Simulation summary

GdKSeTe in R3m by r2SCAN+rVV10 → quadrupole coupling size (Gd) 65.9 MHz, highest NQR line (Gd) 33.0 MHz, field gradient Vzz (Te) 1.85 ×10²¹ V/m², field gradient's asymmetry (Te) 0.01, field gradient Vzz (Se) -1.05 ×10²¹ V/m², field gradient's asymmetry (Se) 0.03
VW2B2 in P4/mbm by r2SCAN → mean Bader charge (V) 0.97 e, mean Bader charge (W) 0.61 e, mean Bader charge (B) -1.09 e